Relaxed structures from a DFT study of the reaction GaCH3(g) + H* → GaH(CH3)* (insertion in a surface bond) at a surface N atom on H-covered AlN(000-1)

They can include metastable forms and reference structures, such as a clean host or a free molecule. Learned potentials proposed many of the starting structures, and made any amorphous part.

A slab (Al48CGaH30N51), relaxed in r2SCAN+rVV10 with the first 45 atoms held:
131
Lattice="10.7519 0 0 -5.3759 9.3114 0 0 0 27.5" pbc="T T F"
H 0.842 0.057 6
H 2.317 0.795 6
H 7.594 2.252 6
H 6.218 3.161 6
H 7.692 3.899 6
H 2.218 5.356 6
H 0.842 6.265 6
H 2.317 7.003 6
H -3.158 8.459 6
N 1.792 0 6.337
N 7.168 3.104 6.337
N 1.792 6.208 6.337
H 7.168 0 6.707
H -0.896 1.552 6.707
H 4.48 1.552 6.707
H 1.792 3.104 6.707
H -0.896 4.656 6.707
H 4.48 4.656 6.707
H -3.584 6.208 6.707
H -0.896 7.76 6.707
H 4.48 7.76 6.707
Al 1.792 0 8.287
Al 7.168 0 8.287
Al -0.896 1.552 8.287
Al 4.48 1.552 8.287
Al 1.792 3.104 8.287
Al 7.168 3.104 8.287
Al -0.896 4.656 8.287
Al 4.48 4.656 8.287
Al -3.584 6.208 8.287
Al 1.792 6.208 8.287
Al -0.896 7.76 8.287
Al 4.48 7.76 8.287
N 3.584 0 8.875
N 8.96 0 8.875
N 0.896 1.552 8.875
N 6.272 1.552 8.875
N -1.792 3.104 8.875
N 3.584 3.104 8.875
N 0.896 4.656 8.875
N 6.272 4.656 8.875
N -1.792 6.208 8.875
N 3.584 6.208 8.875
N -4.48 7.76 8.875
N 0.896 7.76 8.875
Al 8.96 0 10.749
Al 3.584 3.104 10.749
Al -1.792 6.208 10.749
Al 3.578 0 10.765
Al 0.899 1.547 10.764
Al 6.275 1.557 10.764
Al 8.954 3.103 10.765
Al 0.898 4.659 10.759
Al 6.275 4.65 10.765
Al 3.581 6.208 10.761
Al -4.477 7.765 10.765
Al 0.897 7.757 10.76
N 1.792 0.001 11.394
N 4.48 1.553 11.368
N 9.855 1.551 11.369
N 1.791 3.106 11.371
N 7.168 3.103 11.395
N -0.894 4.656 11.371
N 4.479 4.657 11.372
N -3.583 6.208 11.368
N 1.791 6.208 11.384
N -0.894 7.759 11.372
N 4.478 7.759 11.372
N 1.792 9.309 11.372
Al 7.161 0 13.249
Al 4.485 1.542 13.245
Al -0.891 1.562 13.246
Al 1.785 3.103 13.247
Al -0.893 4.649 13.247
Al 4.485 4.662 13.249
Al 7.156 6.206 13.245
Al -0.893 7.766 13.249
Al 4.484 7.753 13.249
Al 1.791 0 13.295
Al 7.168 3.104 13.297
Al 1.792 6.209 13.267
N 3.602 -0.001 13.869
N 8.96 0.002 13.878
N 6.264 1.533 13.874
N 0.887 1.571 13.873
N -1.772 3.106 13.873
N 3.584 3.101 13.874
N 0.895 4.654 13.882
N 6.263 4.67 13.873
N -1.793 6.206 13.873
N 3.585 6.208 13.876
N 6.262 7.744 13.871
N 0.895 7.763 13.883
Al 8.964 0.003 15.74
Al 3.59 3.099 15.736
Al -1.801 6.209 15.734
Al 3.516 0.001 15.763
Al 0.928 1.495 15.767
Al 6.304 1.608 15.768
Al 8.894 3.102 15.766
Al 6.304 4.597 15.772
Al 0.915 4.695 15.76
Al 3.55 6.201 15.759
Al 0.906 7.721 15.767
Al -4.446 7.816 15.767
N 1.791 0.002 16.292
N 4.481 1.546 16.333
N -0.894 1.556 16.335
N 1.793 3.109 16.335
N 7.171 3.1 16.294
N 4.482 4.649 16.316
N -0.895 4.658 16.333
N 7.164 6.207 16.335
N -0.904 7.76 16.319
N 4.48 7.76 16.323
N 1.792 9.304 16.341
N 1.791 6.209 16.367
H 4.429 4.691 17.341
H -0.914 7.746 17.341
H 4.468 7.722 17.348
H 7.176 0.013 17.364
H 9.853 1.542 17.358
H 4.471 1.56 17.356
H 1.823 3.1 17.358
H -0.911 4.671 17.356
H -3.58 6.21 17.358
Ga 2.199 6.175 18.482
H -0.496 6.345 18.821
H 0.279 7.924 19.045
C 0.397 6.844 19.217
H 0.392 6.707 20.302

A slab (Al48CGaH30N51), relaxed in r2SCAN+rVV10 with the first 45 atoms held:
131
Lattice="10.7519 0 0 -5.3759 9.3114 0 0 0 27.5" pbc="T T F"
H 0.842 0.057 6
H 2.317 0.795 6
H 7.594 2.252 6
H 6.218 3.161 6
H 7.692 3.899 6
H 2.218 5.356 6
H 0.842 6.265 6
H 2.317 7.003 6
H -3.158 8.459 6
N 1.792 0 6.337
N 7.168 3.104 6.337
N 1.792 6.208 6.337
H 7.168 0 6.707
H -0.896 1.552 6.707
H 4.48 1.552 6.707
H 1.792 3.104 6.707
H -0.896 4.656 6.707
H 4.48 4.656 6.707
H -3.584 6.208 6.707
H -0.896 7.76 6.707
H 4.48 7.76 6.707
Al 1.792 0 8.287
Al 7.168 0 8.287
Al -0.896 1.552 8.287
Al 4.48 1.552 8.287
Al 1.792 3.104 8.287
Al 7.168 3.104 8.287
Al -0.896 4.656 8.287
Al 4.48 4.656 8.287
Al -3.584 6.208 8.287
Al 1.792 6.208 8.287
Al -0.896 7.76 8.287
Al 4.48 7.76 8.287
N 3.584 0 8.875
N 8.96 0 8.875
N 0.896 1.552 8.875
N 6.272 1.552 8.875
N -1.792 3.104 8.875
N 3.584 3.104 8.875
N 0.896 4.656 8.875
N 6.272 4.656 8.875
N -1.792 6.208 8.875
N 3.584 6.208 8.875
N -4.48 7.76 8.875
N 0.896 7.76 8.875
Al 8.96 0 10.749
Al 3.583 3.104 10.749
Al -1.791 6.208 10.749
Al 3.578 0 10.765
Al 0.899 1.546 10.765
Al 6.275 1.557 10.765
Al 8.954 3.104 10.765
Al 0.898 4.659 10.761
Al 6.275 4.651 10.764
Al 3.58 6.208 10.759
Al -4.476 7.765 10.765
Al 0.898 7.757 10.76
N 1.792 -0.001 11.396
N -0.896 1.551 11.368
N 4.479 1.552 11.368
N 1.792 3.105 11.372
N 7.168 3.105 11.394
N -0.895 4.657 11.372
N 4.478 4.658 11.371
N -3.583 6.208 11.37
N 1.792 6.208 11.384
N -0.894 7.759 11.373
N 4.479 7.758 11.371
N 1.792 9.309 11.372
Al 7.16 0 13.249
Al 4.486 1.542 13.245
Al -0.889 1.562 13.245
Al 1.785 3.103 13.249
Al -0.893 4.649 13.248
Al 4.484 4.661 13.247
Al 7.157 6.208 13.247
Al -0.892 7.766 13.249
Al 4.484 7.753 13.247
Al 1.792 0 13.297
Al 7.168 3.105 13.295
Al 1.79 6.209 13.268
N 8.963 0 13.874
N 6.263 1.536 13.869
N 0.888 1.567 13.874
N -1.773 3.105 13.871
N 3.587 3.103 13.874
N 0.895 4.655 13.876
N 6.26 4.673 13.874
N -1.793 6.208 13.879
N 3.585 6.208 13.883
N 6.26 7.743 13.874
N 0.893 7.762 13.885
N -1.772 9.309 13.875
Al 8.964 0.008 15.734
Al 3.585 3.095 15.735
Al -1.797 6.205 15.741
Al 3.519 0 15.769
Al 0.932 1.494 15.772
Al 6.306 1.611 15.763
Al 8.895 3.102 15.767
Al 6.304 4.599 15.768
Al 0.92 4.681 15.758
Al 3.54 6.208 15.761
Al 0.924 7.731 15.769
Al -4.447 7.815 15.768
N 7.173 0.007 16.318
N 4.485 1.548 16.334
N -0.893 1.555 16.335
N 1.797 3.098 16.316
N 7.168 3.105 16.292
N -0.894 4.656 16.325
N 4.475 4.657 16.335
N 7.164 6.207 16.337
N -0.891 7.756 16.341
N 4.476 7.759 16.337
N -3.582 9.307 16.296
N 1.789 6.208 16.368
H 7.188 0.012 17.341
H 1.794 3.168 17.341
H -0.863 4.643 17.35
H 4.478 1.564 17.357
H 9.853 1.551 17.358
H 4.464 4.626 17.359
H -3.575 6.205 17.36
H -0.908 7.76 17.364
H 4.475 7.782 17.359
Ga 1.617 5.834 18.482
H 2.67 8.262 18.928
H 0.902 8.407 18.92
C 1.738 7.756 19.213
H 1.723 7.708 20.305
